First-principles data

Crystal  Symmetry  Case  Functional  Remark  Result
Y2PtNiC  #123  substitutional palladium impurity at the nickel site, 1/6 substitution  PBEsol  -  electronic density of states near the Fermi level (within about 0.4 eV) 0.499 states/eV per atom
Ca5Ga2N4  #14  substitutional magnesium impurity at the calcium site (site 3 of 3), 1/20 substitution  PBEsol  -  energy of substitution 0.9 eV
CaAg2GeS4  I222  -  PBEsol  -  formation energy -0.7 eV atom⁻¹
Mg2Cd3S4Se  #160  (11-20)-oriented surface, thickness t = 6.2 Å  r2SCAN  -  valence band maximum below the vacuum level 6.2 eV
Sr5AgO6  #12  neutral oxygen vacancy defect (site 1 of 2), 36-atom cell, chemical potentials of the pure elements  HSE06  doubtful: it includes the strain energy of another functional's geometry  E_form 0.9 eV
hexagonal Be3N2  -  (10-10)-oriented surface, thickness t = 4.9 Å  N12-SX  -  valence band maximum below the vacuum level 5.6 eV
Ti3Nb  Amm2  (010) surface, 9.5 Å film  r2SCAN  -  electronic density of states near the Fermi level (within about 0.2 eV) 1.298 states/eV per atom
ordered Hf0.5Zr0.5Ga  #5  -  MS0  -  electronic density of states near the Fermi level (within about 0.4 eV) 0.573 states/eV per atom